DFT results

| compound | symmetry | system | functional | remark | E_surf [J/m^2] | measured |
|---|---|---|---|---|---|---|
| InNaPbPt(110) surface | F-43m | 9.7 Å thick | PET-OMAD-S (machine-learned potential) | - | 0.28 | - |
| CGe7(11-20) surface | P3m1 | 3.8 Å thick | PET-OMat-S (machine-learned potential) | - | 0.48 | - |
| Ca3Sr | Pm-3m | (111) surface, 9.7 Å film | SevenNet-0 (machine-learned potential) | - | 0.20 | - |
| zirconium(IV) selenide(100) surface | Pca21 | 10.0 Å thick | SevenNet-l3i5 (machine-learned potential) | - | 0.66 | - |
| Cu3Pt(010) surface | C2/m | 8.1 Å thick | PET-MAD-S 1.6 (machine-learned potential) | - | 1.97 | - |
| BaS3Se(001) surface | P21/m | 6.8 Å thick | RPBE | doubtful: it includes the strain energy of another functional's geometry | 0.01 | - |
| vacancy-ordered double perovskite rubidium hexabromostannate(IV) | - | (111) surface plane, 6.1 Å thick | PW91 | doubtful: it includes the strain energy of another functional's geometry | 0.10 | - |
| Al5Ni2(11-20) surface | R-3m | 5.7 Å thick | PET-OMat-S (machine-learned potential) | - | 1.28 | - |
| C2NbTi(10-10) surface | R-3m | 5.4 Å thick | PBE | - | 3.63 | - |
| BiIn5Sb4(11-20) surface | R3m | 7.0 Å thick | SevenNet-l3i5 (machine-learned potential) | - | 0.29 | - |
| rock-salt yttrium monosulphide(001) surface | Fm-3m | 10.9 Å thick | r²SCAN | - | 0.71 | - |
| titanium(III) nitride(110) surface | - | 8.9 Å thick | PBEsol | - | 2.93 | - |
| cobalt monoaluminide(100) surface | Pmmn | 8.0 Å thick | MACE-MPA-0 (machine-learned potential) | - | 1.82 | - |
| Sc3InN4 | P21/m | (010) surface, 6.5 Å film | PBE | - | 2.10 | - |
| AuNi2Sn(110) surface | Fm-3m | 6.5 Å thick | PET-OMat-S (machine-learned potential) | - | 1.04 | - |
| Lu | P63/mmc | (0001) surface, 16.1 Å film | PET-MAD-S 1.6 (machine-learned potential) | - | 1.24 | - |
| CaC2-type lanthanum carbide(110) surface | - | 8.4 Å thick | r²SCAN | - | 0.65 | - |
| NbW3 | Cmmm | (010) surface, 9.0 Å film | PBE | doubtful: it includes the strain energy of another functional's geometry | 2.98 | - |
| molybdomenite (lead(II) selenite) | - | (001) surface plane, 6.4 Å thick | PET-OMAD-S (machine-learned potential) | - | 0.14 | - |
| GaIn2Sb3(010) surface | Imm2 | 6.8 Å thick | PBE+D3 | - | 0.56 | - |
| WC-type molybdenum monophosphide(11-20) surface | - | 8.1 Å thick | PET-OMAD-S (machine-learned potential) | - | 2.54 | - |
| GaO3Sc(100) surface | C2/m | 18.8 Å thick | MACE-MPA-0 (machine-learned potential) | - | 0.54 | - |
| tetrataenite (FeNi) | - | (110) surface plane, 5.2 Å thick | PBEsol | - | 2.75 | - |
| CsSbF6 | R-3 | (11-20) surface, 4.1 Å film | PBE | - | 0.07 | - |
| MgO2Zn(010) surface | Pmc21 | 16.8 Å thick | LDA | doubtful: it includes the strain energy of another functional's geometry | 1.55 | - |
| L12 Ni3Fe | Pm-3m | (111) surface, 6.0 Å film | PBEsol | - | 2.38 | - |
| Hg2In(100) surface | I4/mmm | 3.7 Å thick | PBE+D3 | - | 0.54 | - |
| HfSi4Ti(010) surface | Amm2 | 5.4 Å thick | PET-OMAD-S (machine-learned potential) | - | 2.11 | - |
| As2GaIn4Sb3(11-20) surface | R3m | 6.7 Å thick | MACE-MPA-0 (machine-learned potential) | - | 0.42 | - |
| gallium monophosphide(0001) surface | R-3m | 19.3 Å thick | LDA | doubtful: it includes the strain energy of another functional's geometry | 1.69 | GaP (zinc-blende, F-43m): surface energy = 1.9 J/m² ((110) face) |
| E-phase NiSiTi(010) surface | - | 7.3 Å thick | PW91 | doubtful: it includes the strain energy of another functional's geometry | 2.65 | - |
| AlAs4Ga3(11-20) surface | P3m1 | 8.1 Å thick | PBE | - | 0.51 | - |